Calculated properties

trigonal Hf1 N2 Zr1 in P-3m1, #164, +1.5% [11-20] uniaxial strain
functional: r2SCAN
density of states within about 0.2 eV of the Fermi level: 0.255 states/eV per atom
energy relative to the unstrained cell: 3.723 meV/atom
uniaxial stress, positive in tension: 6.909 GPa

rhombohedral Bi1 Fe2 In1 O6 in R3, #146
functional: CHGNet 0.3.0 (machine-learned potential)
shear modulus (Hill average): 42.50 GPa
Young's modulus (Hill average): 111.1 GPa
elastic constant C11: 181.2 GPa
elastic constant C12: 89.95 GPa
elastic constant C13: 60.16 GPa
elastic constant C33: 116.3 GPa

trigonal Mo1 S4 V1 in P-3m1, #164, +1% axial strain along [1-100] at fixed cross-section
functional: LAK
density of states within about 0.4 eV of the Fermi level: 0.128 states/eV per atom
spin polarisation near the Fermi level: -36.24 %
largest spin moment on one atom: 0.985 μB

monoclinic Al3 In1 O8 Sn2 in Cm, #8
functional: SevenNet-0 (machine-learned potential)
lowest optical phonon at the zone centre (negative if imaginary): 37.58 cm⁻¹